DFT results

| crystal | symmetry | case | method | remark | electron affinity [eV] |
|---|---|---|---|---|---|
| Pt4S5Te3 | Pm | sheet, 1 layer | r2SCAN+D3(BJ)-ATM+SOC | doubtful | 4.3 |